Calculated properties

PBEsol+D3 run on tetragonal AsBiIn2 in P4mm, no. 99, 2D sheet, layer count 1 finished: density of states within about 0.2 eV of the Fermi energy = 0.280 states/eV per atom
r²SCAN run on PtPdSi in I-4m2, (100) surface, 6.0 Å film finished: density of states within about 0.2 eV of the Fermi energy = 0.196 states/eV per atom
PBEsol run on trigonal AlIn2NSb2 in P3m1, no. 156 finished: density of states within about 0.2 eV of the Fermi energy = 0.216 states/eV per atom
PBE run on D019 WCo3 in P63/mmc, (0001) surface, 4.1 Å film finished: density of states within about 0.2 eV of the Fermi energy = 1.143 states/eV per atom, spin polarisation near the Fermi level = -68.71 %, maximum site-projected spin moment = 0.811 Bohr magnetons